{"compound": "bare 4H-SiC(11-20)", "system": "surface Si atom (bonded to 3 C, and to O of the adsorbate; level with the adsorbate-free surface's top heavy atom) beside intact adsorbed acetic acid, adsorbed at an areal density of 0.93/nm²", "method": "r2SCAN on r2SCAN+rVV10 geometries", "remark": "at best metastable, as a reacted form is lower", "ground-state q_Bader(Si) [e]": 2.90, "Bader charge of Si with the core hole (hole charge included) [e]": 2.21}